First-principles data

CeSn(10$\bar{1}$0) slab (P6$_3$/mmc), 7.5 Å film | HSE06 | VBM depth below vacuum 4.09 eV
PbClBr (Pnma), (001) surface, 13.7 Å film | PBEsol | VBM depth below vacuum 6.56 eV
Fr$_2$VOF$_5$(100) slab (I4mm), 6.3 Å film | r2SCAN+rVV10 | VBM depth below vacuum 7.58 eV
CdTiTeO$_6$(11$\bar{2}$0) slab (P312), 10.3 Å film | r2SCAN+D3(BJ)-ATM | VBM depth below vacuum 7.79 eV
tetragonal CaCl$_2$(101) slab, 13.9 Å film | HSEsol | VBM depth below vacuum 8.19 eV
HfZr$_2$S$_6$ (P$\bar{3}$1m), two-dimensional (2D) nanosheet, 2 layers | HSE06+D3 | VBM depth below vacuum 7.05 eV
wurtzite CdO (P63mc), (11-20) surface, 3.6 Å film | PBEsol | VBM depth below vacuum 6.09 eV
AuKCl2(11-20) surface (No. 194), 9.9 Å slab | PBEsol | VBM depth below vacuum 6.09 eV
ordered Sn$_{0.25}$Si$_{0.25}$Ge$_{0.5}$(010) slab (Imm2), 13.6 Å film, hydrogen-capped | TASK | VBM depth below vacuum 4.18 eV
Hf$_2$ZrS$_4$Se$_2$ (C2), two-dimensional (2D) nanosheet, 2 layers | HSE06+D3 | VBM depth below vacuum 6.67 eV
Rb2NiSb2 (Cmcm), (100) surface, 7.3 Å film | LDA | VBM depth below vacuum 2.53 eV
MgC$_2$, film, in (110) orientation,, about 14 Å thick | HSEsol | VBM depth below vacuum 7.27 eV
CaZnSn(110) slab (F$\bar{4}$3m), 7.0 Å film | HSE06 | VBM depth below vacuum 3.96 eV
HfSn$_4$SSe$_9$ (Cm), two-dimensional (2D) nanosheet, 1 layer | rVV10 (remark: doubtful) | VBM depth below vacuum 5.96 eV
KClF$_2$(11$\bar{2}$0) slab (R$\bar{3}$m), 6.5 Å film | PBEsol | VBM depth below vacuum 6.12 eV
Cd$_2$HgSe$_2$Te(11$\bar{2}$0) slab (P3m1), 8.8 Å film | PBEsol | VBM depth below vacuum 5.36 eV
Sn$_2$OFBr(110) slab (Cmme), 5.1 Å film | HSE06 | VBM depth below vacuum 5.77 eV
TiS$_2$ (C2/m), two-dimensional (2D) nanosheet, 2 layers | r2SCAN | VBM depth below vacuum 6.05 eV
ScAgSe$_2$(10$\bar{1}$0) slab (P$\bar{3}$m1), 10.0 Å film | r2SCAN | VBM depth below vacuum 5.57 eV
cotunnite-type MnF2 (Pnma), (001) surface, 13.7 Å film | r2SCAN+rVV10 (remark: not the ground state) | VBM depth below vacuum 6.03 eV
BiNO4 (Aem2), sheet, 2 layers | r2SCAN+D3(BJ)-ATM | VBM depth below vacuum 8.53 eV
BiInTe$_3$ (P2$_1$/m), two-dimensional (2D) nanosheet, 1 layer | rVV10 | VBM depth below vacuum 5.28 eV
MgSO$_4$(110) slab (I4$_1$/amd), 4.7 Å film | PBEsol | VBM depth below vacuum 7.94 eV
ordered Cd$_{0.5}$Hg$_{0.5}$S(11$\bar{2}$0) slab (R3m), 4.1 Å film | r2SCAN | VBM depth below vacuum 5.96 eV
InAlBP$_3$(010) slab (Imm2), 3.7 Å film | HSEsol | VBM depth below vacuum 5.29 eV
YBiO4 (C2/c), (010) surface, 11.0 Å film | r2SCAN | VBM depth below vacuum 7.34 eV
ordered GaTe$_{0.5}$Se$_{0.5}$, neutral tellurium vacancy ($\mathrm{V_{Te}}$) in a sheet, 32-atom cell | vdW-DF3-opt2 | VBM depth below vacuum 5.43 eV
Ga$_2$STe$_2$(100) slab (Imm2), 12.3 Å film | PBEsol | VBM depth below vacuum 5.44 eV
SnTeS4, neutral Te vacancy in a sheet, 36-atom cell | rev-vdW-DF2 | VBM depth below vacuum 6.31 eV
CdHg$_2$SeTe$_2$(010) slab (Cmc2$_1$), 7.8 Å film | HSE06 | VBM depth below vacuum 5.62 eV
Cu$_2$O(100) slab (Cmcm), 3.7 Å film | HSE12s | VBM depth below vacuum 6.12 eV [experiment: Cu2O (Pn-3m): ionisation energy = 5.15 eV (photoemission threshold)]
Mo2SSeTe2 (Cm), sheet, 4 layers | LDA (remark: doubtful) | VBM depth below vacuum 5.31 eV